First-principles data

α-cristobalite SiO2(101) with 4.9 single silanols per nm², band of the Hf-O stretch of OH bonded to Hf and Zr (one mode per cell) at the reacting site after the step Zr-O-H* + HfCl4 → Zr-O-HfCl3* + HCl (earlier: ZrCl4 binds at O-H and loses Cl as HCl, then H2O replaces the grafted group's Cl with OH, releasing HCl (three times)), 1.6 nm² cell by rev-vdW-DF2 (remark: not checked against measurements; the product may have lower forms; less sure, as it couples to atoms that were held) => IR intensity per cell from the dynamic dipole normal to the surface 4.0 km/mol
polar orthorhombic (Pca21) HfO2 with Gd on 6.25% of the cation sites and compensating vacancies on 1.56% of the O sites, (111) film at -1% biaxial strain, one quasi-random Hf30Gd2O63 cell, uniform polarization reversal with oxygen crossing the cation planes, through Pbcm by DFT (PBEsol) (remark: not checked against measurements) => polarisation switching barrier 155.1 meV per formula unit, energy offset of the reversed-polarization state from the starting state, without dopant migration 6.3 meV per formula unit, spontaneous polarisation along c, taken as half the switched charge 66.2 μC cm⁻²
silicon-rich hydrogenated amorphous silicon nitride (SiN:H) with 13% H (modelled as Si52N56H16), one NH3 molecule, at one cell's lowest site, centred 2.41 Å from the nearest atom of the undisturbed glass, closest contact H to H 2.11 Å by rev-vdW-DF2 on r2SCAN+rVV10 geometries (remark: not checked against measurements; the glass is a bond-switching model; for the intact gas, which may also react with the glass) => solution energy E_sol (gas-phase reference, negative = bound) -0.41 eV
monoclinic HfO₂ [P2₁/c], Te(O), charge +1, spin 1/2, on the O site with 3 Hf at a mean 2.08 Å, about C1 symmetry, nucleus: O with 3 Hf at 2.04 to 2.29 Å, 2.63 Å from the atom with the most spin by r2SCAN on HSE06 geometries (remark: this charge is never the stable one; in a test radical the isotropic part was over 25% off the all-electron value) => Fermi contact hyperfine coupling a_iso of ¹⁷O -28.2 MHz, anisotropic part b of the ¹⁷O hyperfine interaction (A∥ = a_iso + 2b) -16.8 MHz